cubic perovskite PbTiO$_3$, Pmmm initial structure / rVV10 / enthalpy of formation: -2.5 eV/atom [experiment: PbTiO3 (tetragonal, P4mm): formation enthalpy = -1145.2 kJ/mol (298 K)]